Simulation summary

We ran r2SCAN meta-GGA on the sodium cobalt germanide NaCo3Ge4 (R-3m) and found that its magnetic moment per atom is 0.00 Bohr magnetons per atom. We ran HSE06 hybrid DFT on Mg2(O2)Cl2 (P-3m1) and found that its calculated bandgap energy is 5.32 eV. When the copper vanadium oxide CuVO4 (P-1) is calculated with r²SCAN+U, the surface V_O formation energy is -0.06 eV. We ran the Wannier-Mott model (on r²SCAN's masses and permittivity) on 2H-silicon carbide (P6_3mc) (remark: by the Wannier-Mott model) and found that its calculated excitonic binding energy entering the optical bandgap is 0.06 eV.